Calculated properties

When the C_Si-Co_i associate in c-elemental silicon (charge 0, spin 1/2, about C2v symmetry, nucleus: Si with 1 C at 1.99 Å, 1 Co at 2.37 Å and 3 Si at 2.44 to 2.46 Å, 2.37 Å from the atom with the most spin, mean of 2 alike) is calculated with HSE06 (remark: the isotropic part lacks core polarization), the isotropic part of the ²⁹Si hyperfine tensor is 3.31 MHz and the axial component b of the ²⁹Si hyperfine tensor (A∥ = a + 2b) is -4.73 MHz.